Within r²SCAN, Ca₃In₂Sn in Cmmm is found to have an unscreened Drude plasma frequency ħω_p of 4.25 eV, a lowest bare plasma energy over all polarisations of 3.04 eV, a position of the lowest plasmon resonance of 11.36 eV, a LSPR quality factor −ε′/ε″ (λ = 633 nm) of 0.92, a solar absorptance of an opaque sample of 32 % and a T_vis of a 10 nm film of 37 %.

Within r²SCAN, EuMoO₄ in I4₁/a is found to have a 5d-projected local density of states at the Fermi level per eV per europium atom of 0.009, a 4f-projected local density of states at the Fermi level per eV per europium atom of 1.29, a 4d-projected local density of states at the Fermi level per eV per molybdenum atom of 0.041 and a 2p-projected local density of states at the Fermi level per eV per oxygen atom of 0.008.